Calculated properties

Calculations on alpha-LiSiON (species: Si3N4) with r²SCAN yield an energy to give off solid Si3N4 of 0.75 eV per formula unit of Si₃N₄ and a mass that the first step gives off as Si3N4 of 53.9 %.